Computed values

Calculations on diffusion of the pair of substitutional Pt and a vacancy on Ni sites in bulk CsCl-type NiAl with RPBE (remark: not checked against measurements) yield a migration barrier of 2.60 eV.
With r²SCAN, we obtain for a Ti-for-Al substitution (TiAl) in cubic ScAl (space group Pm-3m, No. 221) a Bader charge of Ti of 0.16 e, a magnetic moment of Ti of 1.69 μB, a relaxation volume of 5.6 Å³, a shortest Ti-Sc distance of 2.95 Å and a shortest Ti-Al distance of 3.28 Å.
Calculations on the band of the antisymmetric N-C stretch of CH3 bonded to N (mixed with the rock of CH3 bonded to N; the lower in wavenumber of 2 such; one mode per cell) at the reacting site after the step SiMe3(NMe2) → SiMe3* + NMe2* on bare (110)-oriented W (lateral cell size 1.1 nm²) with rev-vdW-DF2 (remark: the product may have lower forms) yield a mean length of the stretching bonds of 1.478 Å.
Calculations on Pt at the bcc Mo Σ17 (530)[001] symmetric tilt grain boundary (areal solute density 1/0.87 nm⁻²) with PBEsol (remark: the same calculation in r2SCAN missed its lab check) yield a segregation energy from a substitutional site in bulk Mo (negative if bound) (most stable site) of -1.28 eV.
Calculations on CH3CH2OH* → CH2CH2OH* + H* on Ru(0001) precovered with 2.0 CH2CHCHCH2/nm² (simulation cell of 1.02 nm² in the surface plane) with r2SCAN+rVV10//rev-vdW-DF2 (remark: the same calculation in rev-vdW-DF2 missed its lab check on clean surfaces' barriers; it binds differently on the clean surface) yield an energy of the transition state less that on the clean surface, both relative to the gas of 0.47 eV.
With HSE06-D3(BJ)//r2SCAN+rVV10, we obtain for the etch step CH3Cl(g) → CH3 (on 1 O) + Cl (on 1 Al), with the surface's O-Al and O-Al formed (CH3Cl breaking its C-Cl bond) on clean α-Al2O3(0001) surface (lateral cell area of 1.37 nm²) (remark: not checked against measurements) an adsorption energy before reaction (negative if bound) of -1.00 eV and a reaction energy (from the separated reactants to the product) of -1.93 eV.
With optB88-vdW on rev-vdW-DF2 geometries, we obtain for an ordered monolayer of the thiol C7H8S (R-SH → RS* + H*, R = benzyl, H* on a surface anion) on pristine (101) face of TiO2 in the anatase structure (areal density 5.17 nm⁻², 2-molecule supercell) (remark: not checked against measurements; protons moved, so the layer isn't quite the equation's product) a reaction energy per molecule (from the uncoated surface and the gas, negative if favourable) of -1.17 eV.
Calculations on a Ga atom (bonded to 4 O; 3.03 Å from the defect) at an O vacancy (charge +2; the missing O was bonded to 1 In and 3 Ga; nearest metals Ga at 2.2 Å, Ga at 2.3 Å, Ga at 2.3 Å, In at 2.7 Å and Ga at 3.0 Å) in amorphous indium gallium oxide with an atomic In:Ga ratio of 1:1 with HSE06 on r2SCAN geometries (remark: such values missed their lab check; a learned potential made the glass) yield a quadrupole coupling C_Q of ⁷¹Ga of -13.6 MHz.
Calculations on a C-for-O substitution neighboring a S-for-O substitution (CO–SO) in baddeleyite-type HfO2 (charge -1, spin 1/2, on the O site with 4 Hf at a mean 2.20 Å and the O site with 3 Hf at a mean 2.08 Å, about C1 symmetry, nucleus: S with 4 Hf at 2.37 to 3.02 Å, 1 C at 2.39 Å and 1 O at 2.70 Å, part of the defect, 2.39 Å from the atom with the most spin) with PBEsol on HSE06 geometries (remark: this charge is never the stable one; the isotropic part lacks core polarization) yield an isotropic ³³S hyperfine coupling a of 51.3 MHz and an axial ³³S hyperfine coupling b (A∥ = a + 2b) of 21.4 MHz.
Calculations on the reaction SiI2OH* → SiI2* + OH* on Si-terminated Mo5Si3(110) with r2SCAN+rVV10//rev-vdW-DF2 (remark: the same calculation in rev-vdW-DF2 missed its lab check) yield an activation barrier from the adsorbed reactant of 0.59 eV.
With rev-vdW-DF2, we obtain for AlFI* → AlI* + F* on the Al-terminated Ni2Al3(10-11) surface (remark: this method missed its lab check) an activation barrier from the adsorbed reactant of 0.37 eV.
Calculations on a La-for-Zr substitution neighboring an O vacancy (LaZr–VO) in HfZrO4 (space group Pc, No. 7) (polar orthorhombic polymorph, (001) planes occupied alternately by hafnium and zirconium, net charge 0, electron spin 1/2, at the oxygen position averaging 2.11 Å from 1 Hf and 2 Zr, symmetry close to C1) with HSE06 yield a net spin on all the Hf atoms of 0.28 electrons, a net spin on all the La atoms of 0.20 electrons, a net spin on all the O atoms of 0.32 electrons and a net spin on all the Zr atoms of 0.20 electrons.
With harmonic transition-state theory on rev-vdW-DF2, we obtain for O–P bond scission of PO* to O* + P* over Rh(100) (remark: this method missed its lab check on barriers) a log10 of the forward rate constant in s⁻¹ (200 °C) of -3.1, a log10 of the forward rate constant in s⁻¹ (300 °C) of -0.4, a log10 of the forward rate constant in s⁻¹ (400 °C) of 1.6 and a log10 of the backward rate constant in s⁻¹ (300 °C, per site at unit coverages) of -0.4.
Calculations on Ge on Al's site next to interstitial H in wurtzite AlN (space group P63mc) (charge +1, spin 1/2, about Cs symmetry, nucleus: Al with 4 N at 1.87 to 1.92 Å, 4.04 Å from the atom with the most spin, mean of 2 alike) with PBEsol on HSE06 geometries (remark: this charge is never the stable one) yield a quadrupole coupling eQVzz/h of ²⁷Al of 3.75 MHz and a net spin on the atom (in its Voronoi cell) of 0.009 electrons.
With r2SCAN molecular dynamics, we obtain for one impact of a neutral 50 eV Ar atom on rearranged form of amorphous Si3N4 with F and NH (incident at 30° from the normal, on a line that passes 0.63 Å from N 1.0 Å below the top and 1.27 Å from H 0.8 Å below the top, slab at 0 K, depths below the host's highest atom, negative above it) (remark: one trajectory, not a mean; a learned potential made the glass) a kinetic energy of the projectile (at 24.2 fs) of 29.60 eV, a kinetic energy of the projectile (at 28 fs) of 21.55 eV, a kinetic energy of the projectile (at 51.1 fs) of 2.46 eV, a kinetic energy of the projectile (at 89.9 fs) of 1.71 eV, a kinetic energy of the projectile (at 110.1 fs) of 2.08 eV and a kinetic energy of the projectile (at 146.5 fs) of 2.44 eV.
Calculations on gaseous Ti(NHtBu)(OMe)3 (name: (tert-butylamido)trimethoxotitanium) with binary-encounter-Bethe (BEB) theory on G0W0 levels//ωB97X-D3(BJ) (remark: not checked against measurements) yield a total electron-impact ionization cross section at 10 eV of 0.223 Å², a total electron-impact ionization cross section at 12 eV of 1.31 Å², a total electron-impact ionization cross section at 15 eV of 4.30 Å², a total electron-impact ionization cross section at 20 eV of 11.5 Å², a total electron-impact ionization cross section at 30 eV of 22.0 Å² and a total electron-impact ionization cross section at 50 eV of 30.9 Å².
Calculations on the reaction Co(CO)3(NO)(g) → Co(s) + 3 CO(g) + NO(g) with r2SCAN+rVV10//rev-vdW-DF2 (remark: this method missed its lab check, putting depositions too far uphill) yield an electronic reaction energy of 3.62 eV, a reaction free energy with each gas at 1 bar (200 °C) of 1.41 eV, a reaction free energy with each gas at 1 bar (300 °C) of 1.00 eV and a reaction free energy with each gas at 1 bar (400 °C) of 0.59 eV.
With r²SCAN, we obtain for an O atom (bonded to 1 In, 1 Ga and 1 Zn; 3.06 Å from the defect) at an O vacancy (charge 0; the missing O was bonded to 2 In, 1 Ga and 1 Zn; nearest metals In at 1.9 Å, Ga at 2.2 Å, Zn at 2.4 Å, In at 2.8 Å and Ga at 3.5 Å) in amorphous InGaZnO_x (In/Ga/Zn molar ratio 2/3/1) (remark: not checked against measurements; a learned potential made the glass; with the core hole its sign may differ) an initial-state O 1s binding-energy shift (relative to its element's mean in the defect-free film) of -0.84 eV and an initial-state O 1s binding-energy shift (relative to the same atom without the defect) of 0.16 eV.
With HSE06, we obtain for interstitial F in MgZnSe2 (space group P-4m2) (an ordered alloy) (remark: a lower state may be missing; this method missed its lab check) a highest stable charge of 1 e and a lowest stable charge of -1 e.
With r²SCAN, we obtain for diffusion of interstitial Na in cubic Mo3Si (space group Pm-3n, No. 223) a Bader charge of Na (in the lowest state) of 0.66 e, a magnetic moment of Na (in the lowest state) of 0 μB, a relaxation volume (in the lowest state) of 20.1 Å³, a shortest Na-Mo distance (in the lowest state) of 2.23 Å and a shortest Na-Si distance (in the lowest state) of 2.41 Å.
With rev-vdW-DF2, we obtain for the reaction HCOOH* → HCOO* + H* on Ir(111) precovered with 7.8 CO per nm² (1.03 nm² cell) (remark: this method missed its lab check on clean surfaces' barriers; the layer rearranges into a higher form than its reference, and a lower one may exist; any barrier to entering the layer is left out) an energy of the transition state relative to the gas-phase reactant of -0.05 eV.
Calculations on the bound P–vacancy pair, with the vacancy on the C site, in hexagonal Ti2AlC (space group P63/mmc, No. 194) (P coordinated by 6 Ti) with r²SCAN yield a shortest P-Ti distance of 2.28 Å and a distance of P from the nearest ideal C site (a vacated one) of 0.00 Å.
With LAK on r2SCAN geometries, we obtain for an In atom (neighbours O at 2.08, 2.09, 2.10, 2.20 and 2.27 Å; nearest metal Zn at 3.04 Å; 4.8 Å from the defect) at an O vacancy holding one H (charge 0; as H on metal; the missing O was bonded to 2 In and 1 Ga; nearest metals Ga at 1.8 Å, In at 2.3 Å, Zn at 2.9 Å, In at 3.0 Å and Ga at 3.1 Å) in low-density amorphous InGaZnO4 (4.75 g/cm³) (remark: a learned potential made the glass; this form is never the stable one in HSE06) a net s spin on the atom (in its PAW sphere) of 0.006 electrons, a net p spin on the atom (in its PAW sphere) of 0.003 electrons and a net d spin on the atom (in its PAW sphere) of 0.000 electrons.
Calculations on an O-for-As substitution (OAs) in B3 AlAs (charge -1, Cs symmetry, local vibrational mode: the highest of 8) with PBEsol at r2SCAN's lattice yield a harmonic wavenumber (64-site cell, one k-point) of 580 cm-1.
With PBEsol, we obtain for the band of the symmetric Si-O stretch of O bonded to two Si (mixed with the symmetric Si-C stretch of CH3 bonded to Si; one mode per cell) at the reacting site after the step O-H* + SiMe3(NMe2) → O-SiMe3* + HNMe2 on fully passivated Si(100)-2×1 with one OH on each dimer atom along one side of the row and one H on each along the other (lateral cell size 1.2 nm²) (remark: not checked against measurements; the product may have lower forms; rough, from few k-points) an infrared intensity (per cell, summed over both in-plane directions) of 11 km/mol.
Calculations on a Nb-for-Si substitution (NbSi) in orthorhombic TiSi (space group Pnma, No. 62) with r²SCAN yield a Bader charge of Nb of -0.25 e, a magnetic moment of Nb of 0 μB, a relaxation volume of 9.6 Å³, a shortest Nb-Ti distance of 2.53 Å and a shortest Nb-Si distance of 2.58 Å.
Calculations on γ-InSe (R3m) doped with Cd on 2% of the In sites (3.4×10²⁰ cm⁻³) (bulk layered crystal, periodic neutral dopants, site beside 3 Se and 1 In (upper half of its layer, along z), undoped r2SCAN+rVV10 lattice, site symmetry 3m, no SOC) with TASK on r2SCAN+rVV10 geometries (remark: the same calculation in HSE06 missed its lab check; another form is close in energy, and other methods may prefer it) yield a rise of the absorption edge (undoped host with as many holes in rigid bands) of 0.466 eV, an optical effective mass (undoped host with as many holes in rigid bands) of 0.526 m_e and a unscreened plasma energy (undoped host with as many holes in rigid bands) of 0.944 eV.
Calculations on gaseous GaH2(OiPr) (name: dihydrido(isopropoxo)gallium) with binary-encounter-Bethe (BEB) theory on G0W0 levels//ωB97X-D3(BJ) (remark: not checked against measurements) yield a total electron-impact ionization cross section at 100 eV of 14.1 Å², a total electron-impact ionization cross section at 200 eV of 11.5 Å², a total electron-impact ionization cross section at 500 eV of 7.05 Å² and a total electron-impact ionization cross section at 1000 eV of 4.39 Å².
Calculations on a short-circuited Pt(111)/Hf0.5Zr0.5O2(111)/Pt(111) capacitor with the film in the ferroelectric Pca2_1 phase (6 cation planes thick, ordered alloy, fcc Pt strained to fit the film, abrupt single-domain model, polarization counted from cubic fluorite, with 1/2 O removed for each outermost cation at its top interface, polarized away from the top interface) with RPBE on r2SCAN+rVV10 geometries (remark: not checked against measurements) yield an out-of-plane electric field in the film (negative if it opposes the polarization) of 1.4 MV/cm.
With HSE06 (partly with r2SCAN force constants) + T-matrix and Boltzmann transport, we obtain for a Ge-for-Zn substitution (GeZn) in zinc-blende ZnSe (1×10²⁰ cm⁻³ of defects in the +2 charge state, neglecting phonon-carrier scattering) (remark: the same calculation in r2SCAN missed its lab check on dopants that give free carriers; the change in the bonds probably reaches beyond the atoms calculated) a lattice thermal conductivity at 300 K (with only the defect's mass change) of 17.5 W/(m K).
With LDA, we obtain for AlN with dual cation substitution by Be (12.5%) and Ti (12.5%) in the layered-hexagonal (h-BN-type) phase, layers held planar (fully relaxed Al36Be6Ti6N48 supercell, one special quasi-random structure) (remark: not checked against measurements) an energy relative to the wurtzite phase of 109.2 meV per formula unit.
With r²SCAN, we obtain for oxygen vacancy near the a-La2O3/a-HfO2 interface (0.4 Å deep in the a-HfO2 layer measured from interface 2, bonded to 3 Hf and 1 La) (remark: one site in one model; not converged with the cell's size; the same calculation in HSE06 missed its lab check) an effective correlation energy U (charge 0) of 0.62 eV and an effective correlation energy U (charge -1) of 0.21 eV.